Formula & Space group & Case & Functional & Remark & Result \\
\hline
Si28B6P4O75 model of BPSG with three B and two P for every 14 Si & - & one NO molecule, most stable site in a single supercell, center 2.76 Å from the nearest unperturbed host atom, shortest guest–host distance d(N–O) = 2.68 Å & r²SCAN+rVV10 & not checked against measurements; the glass is a bond-switching model; the search can miss sites where the gas takes an electron or reacts & solution energy (relative to the free gas, negative if bound) -0.34 eV; ZPE correction to the solution energy 0.03 eV \\
amorphous SiO2 of low density & - & one H2O molecule, at one cell's lowest site, centred 2.45 Å from the nearest atom of the undisturbed glass, closest contact H to O 2.06 Å & rev-vdW-DF2 on r²SCAN+rVV10 geometries & not checked against measurements; the glass is a bond-switching model & solution energy (relative to the free gas, negative if bound) -0.50 eV \\
copper dialuminide & I4/mcm & point defect Rh_Al & RPBE on r²SCAN geometries & not checked against measurements & solution energy of Rh relative to bulk Rh and bulk Al -0.52 eV \\
amorphous Si-O-C network in which 9% of the atoms are C and none are H (model stoichiometry Si42C10O64) & - & one He atom, at one cell's lowest site, centred 2.97 Å from the nearest atom of the undisturbed glass, closest contacts He to O 2.98 Å and He to O 3.07 Å & rev-vdW-DF2 on r²SCAN+rVV10 geometries & not checked against measurements; the glass is a bond-switching model & solution energy (relative to the free gas, negative if bound) -0.05 eV \\
an extra Sn atom in amorphous sp²-bonded BN & - & charge +2, Fermi level at mid-gap, mean over cells' lowest sites & HSE06 on r²SCAN geometries & not checked against measurements; the glass is a bond-switching model; the glass settled further in some cells; this method may prefer other sites & dissolution energy with respect to a free Sn atom -2.40 eV \\
single interstitial Ir atom in a-Ru72B28 & - & relaxed from the largest voids, site-averaged & r2SCAN & not checked against measurements; a learned potential made the glass & solution energy with respect to elemental bulk Ir 0.88 eV; saddle-point solution energy of the lowest-barrier hop vs. bulk Ir 2.79 eV \\
vanadium aluminum carbide & P63/mmc & hydrogen trapped by the aluminum vacancy, H neighboring 3 V, incl. Al vacancy formation, μ_H from H2(g), μ_Al from pure Al & r²SCAN+rVV10 on rescaled r²SCAN geometries & not checked against measurements & solution energy E_sol excluding zero-point energy 2.27 eV; ZPE-corrected solution energy (ZPE from r2SCAN) 2.33 eV \\
titanium disilicide & Fddd & phosphorus trapped by the silicon vacancy, P adjacent to 5 Ti and 9 Si, including the cost of creating the Si vacancy, relative to gas-phase P2 and pure silicon & PBEsol on rescaled r²SCAN geometries & not checked against measurements & solution energy E_sol excluding zero-point energy -1.63 eV; ZPE-corrected solution energy (ZPE from r2SCAN) -1.60 eV \\
amorphous SiCN:H dielectric whose H atomic fraction is 39% (represented by Si36N22C28H54) & - & one NO molecule, most stable site in a single supercell, center 2.64 Å from the nearest unperturbed host atom, shortest guest–host distance d(N–H) = 2.39 Å & r²SCAN+rVV10 & not checked against measurements; the glass is a bond-switching model; the search can miss sites where the gas takes an electron or reacts & solution energy (relative to the free gas, negative if bound) -0.30 eV; ZPE correction to the solution energy 0.02 eV \\
single interstitial Rh atom in a-Ni60Nb40 & - & relaxed from the largest voids, site-averaged & PBEsol on r²SCAN geometries & not checked against measurements; a learned potential made the glass & solution energy with respect to elemental bulk Rh -0.17 eV \\
niobium & Im-3m & point defect Ru_Nb & r2SCAN & not checked against measurements & Ru defect formation energy (reference: elemental bulk Ru) -1.10 eV \\
single interstitial Ru atom in a-Si4O5N2 & - & q = +2, EF = Eg/2 above the VBM, average of the lowest-energy sites of all cells & PBEsol on r²SCAN geometries & not checked against measurements; a learned potential made the glass; this method may prefer other sites & solution energy with respect to elemental bulk Ru 6.06 eV; dissolution energy with respect to a free Ru atom -1.71 eV \\
an extra Mg atom in organosilicate glass (SiCOH) with CH2 as a quarter of its bridges & - & charge 0, mean over cells' lowest sites & r²SCAN+rVV10 on r²SCAN geometries & not checked against measurements; the glass is a bond-switching model & solution energy with respect to elemental bulk Mg 0.56 eV; dissolution energy with respect to a free Mg atom -1.25 eV \\
CoAl & Pm-3m & O trapped at a vacancy of Co, O next to 1 Co and 4 Al, including the vacancy's formation, O taken from H2O with release of H2, removed Co referred to the pure element & RPBE on rescaled r²SCAN geometries & not checked against measurements; run without spin, though r2SCAN would give the crystal moments & solution energy E_sol excluding zero-point energy 1.82 eV; ZPE-corrected solution energy (ZPE from r2SCAN) 1.61 eV \\
amorphous SiCN:H dielectric whose H atomic fraction is 21% (represented by Si46N32C26H28) & - & one CO molecule, most stable site in a single supercell, center 2.15 Å from the nearest unperturbed host atom, shortest guest–host distance d(O–H) = 2.08 Å & r²SCAN on r²SCAN+rVV10 geometries & not checked against measurements; the glass is a bond-switching model; for the intact gas, which may also react with the glass & solution energy (relative to the free gas, negative if bound) 0.41 eV \\
tantalum hemicarbide & P-3m1 & point defect Mo_i & RPBE on r²SCAN geometries & not checked against measurements & Mo defect formation energy (reference: elemental bulk Mo) 7.18 eV \\
single interstitial In atom in a-Si4O5N2 & - & q = +2, EF = Eg/2 above the VBM, average of the lowest-energy sites of all cells & r²SCAN+rVV10 on r²SCAN geometries & not checked against measurements; a learned potential made the glass & solution energy with respect to elemental bulk In 2.67 eV; dissolution energy with respect to a free In atom 0.02 eV \\
phosphorus-doped oxide (PSG) with 1 P per 8 Si (Si32P4O74 cell) & - & one Xe atom, most stable site in a single supercell, center 2.72 Å from the nearest unperturbed host atom, shortest guest–host distance d(Xe–O) = 2.98 Å & rev-vdW-DF2 on r²SCAN+rVV10 geometries & not checked against measurements; the glass is a bond-switching model & solution energy (relative to the free gas, negative if bound) 0.44 eV \\
AlIr & Pm-3m & nitrogen trapped by the iridium vacancy, N adjacent to 4 Al and 1 Ir, including the cost of creating the Ir vacancy, relative to gas-phase N2 and pure iridium & r²SCAN+rVV10 on rescaled r²SCAN geometries & not checked against measurements; the real crystal is probably full of vacancies, unlike this ideal one & solution energy E_sol excluding zero-point energy 1.44 eV; ZPE-corrected solution energy (ZPE from r2SCAN) 1.47 eV \\
amorphous phase of TiO2 & - & one H2 molecule, most stable site in a single supercell, center 2.45 Å from the nearest unperturbed host atom, shortest guest–host distance d(H–O) = 2.14 Å & rev-vdW-DF2 on r²SCAN+rVV10 geometries & not checked against measurements; a learned potential made the glass & solution energy (relative to the free gas, negative if bound) 0.18 eV \\
non-crystalline sp² BN & - & one Cl2 molecule, most stable site in a single supercell, center 3.2 Å from the nearest unperturbed host atom, shortest guest–host distance d(Cl–N) = 2.85 Å & PBE0-D3(BJ) on r²SCAN+rVV10 geometries & not checked against measurements; the glass is a bond-switching model; for the intact gas, which may also react with the glass & solution energy (relative to the free gas, negative if bound) -0.67 eV \\
nickel monosilicide & Pnma & point defect Ru_Ni & RPBE on r²SCAN geometries & not checked against measurements & solution energy of Ru relative to bulk Ru and bulk Ni -0.18 eV \\
titanium diboride & P6/mmm & point defect Ag_Ti & r2SCAN & not checked against measurements; may not be converged with the cell's size & solution energy of Ag relative to bulk Ag and bulk Ti 6.97 eV \\
AlCTi2 & P63/mmc & point defect Ru_Ti & optB86b-vdW on r²SCAN geometries & not checked against measurements & solution energy of Ru relative to bulk Ru and bulk Ti 1.15 eV \\
amorphous phase of Si2N2O & - & one triplet O2 molecule, most stable site in a single supercell, center 3.23 Å from the nearest unperturbed host atom, shortest guest–host distance d(O–O) = 3.07 Å & PBE0-D3(BJ) on r²SCAN+rVV10 geometries & not checked against measurements; a learned potential made the glass; the search can miss sites where the gas takes an electron or reacts & solution energy (relative to the free gas, negative if bound) -0.26 eV \\
molybdenum disilicide & I4/mmm & point defect Ti_i & optB86b-vdW on r²SCAN geometries & not checked against measurements; may not be converged with the cell's size & Ti defect formation energy (reference: elemental bulk Ti) 5.41 eV \\
amorphous Al3O3N & - & one H2 molecule, at one cell's lowest site, centred 2.27 Å from the nearest atom of the undisturbed glass, closest contact H to O 2.07 Å & PBE0-D3(BJ) on r²SCAN+rVV10 geometries & not checked against measurements; a learned potential made the glass; for the intact gas, which may also react with the glass & solution energy (relative to the free gas, negative if bound) 0.33 eV \\
zirconium nitride & Fm-3m & point defect Ru_N, Δμi ≤ 0 and vacancy E_f ≥ 0 as the only bounds on the rich limits, no limits from other compounds & PBEsol on r²SCAN geometries & not checked against measurements & dissolution energy of Ru from bulk Ru (Zr-rich) 3.95 eV; dissolution energy of Ru from bulk Ru (N-rich) 6.93 eV \\
interstitial Zn in amorphous BN with sp²-hybridized bonding & - & q = +2, EF = Eg/2 above the VBM, average of the lowest-energy sites of all cells & DD-PBE0 on r²SCAN geometries & not checked against measurements; the glass is a bond-switching model; the glass settled further in some cells & dissolution energy with respect to a free Zn atom -0.12 eV \\
vanadium nitride & P-6m2 & point defect Co_N & RPBE on r²SCAN geometries & not checked against measurements & heat of solution of cobalt (references: bulk Co, N2) 6.66 eV \\
p-OSG (SiCOH) with 2 CH3 per 3 Si (cell composition Si27C18O45H54) & - & one Kr atom, most stable site in a single supercell, center 3.05 Å from the nearest unperturbed host atom, shortest guest–host distance d(Kr–H) = 3.11 Å & rev-vdW-DF2 on r²SCAN+rVV10 geometries & not checked against measurements; the glass is a bond-switching model & solution energy (relative to the free gas, negative if bound) -0.22 eV \\
tantalum carbide & Fm-3m & point defect F_i, ground-state site, kick-out geometry with F on the C site, F neighbors: 6 Ta and 4 C, matrix C shifted off-lattice, F source gas: F2 & RPBE on rescaled r²SCAN geometries & not checked against measurements & solution energy E_sol excluding zero-point energy 3.06 eV; ZPE-corrected solution energy (ZPE from r2SCAN) 3.09 eV \\